DFT results

a V_N–2H complex near the Al$_{2}$O$_{3}$/Al$_{0.25}$Ga$_{0.75}$N(0001) interface (1.5 Å from the Al$_{2}$O$_{3}$/Ga-face Al$_{0.25}$Ga$_{0.75}$N(0001) interface (interface 1), on the Al$_{0.25}$Ga$_{0.75}$N side) was studied in DFT-r2SCAN (remark: one site in one model; the defect moves or rebonds away from this site; its depth differs with its charge; not checked against measurements), where its binding energy (positive if bound) relative to 2 separate atoms of interstitial H 5.0 Å into the Al0.25Ga0.75N (Fermi level at mid-gap of Al0.25Ga0.75N) equals 1.65 eV.